Computed values

Formula; Case; Theory; Remark; Result
pristine anatase TiO₂(101); etch step ClF3(g) → ClF2 (on 1 O) + F (on 1 Ti) (ClF3 breaking its Cl-F bond), simulation box with 1.16 nm² in-plane area; r2SCAN+rVV10; -; "zero-point energy term in the adsorption energy of the pre-reaction complex 0.02 eV; zero-point term in the energy of reaction, referenced to the separated reactants 0.01 eV"
the reaction MoOCl4* → MoCl4* + O* on Si-terminated hexagonal MoSi2(10-11); -; r2SCAN+rVV10//rev-vdW-DF2; "this method puts whole depositions too far uphill; the surface itself rearranges"; reaction energy with each species adsorbed separately 0.14 eV
amorphous HfO₂ film on amorphous In₃GaZn₂O₈; "Ga atom (bonded to 4 O at 1.81 to 1.87 Å; 1.0 Å into the amorphous In3GaZn2O8 from the interface) in a stack"; HSE06 ΔSCF; "atoms' shifts narrowly missed their lab check; one small model of the interface"; Ga 2p BE shift (reference: mean peak position inside the amorphous In₃GaZn₂O₈ film) -0.04 eV
low-density non-crystalline InGaZnO₄ (mass density 5.24 g/cm³); "O atom (bonded to 2 In and 1 Ga; 3.68 Å from the defect) at an O vacancy (charge +2; the missing O was bonded to 3 In and 1 Zn; nearest metals In at 2.4 Å, In at 2.6 Å, Zn at 2.8 Å, In at 3.2 Å and Zn at 3.3 Å)"; r2SCAN; "such values missed their lab check; a learned potential made the glass; includes a lasting rearrangement of the glass"; "C_Q(¹⁷O) 5.11 MHz; EFG tensor asymmetry 0.27"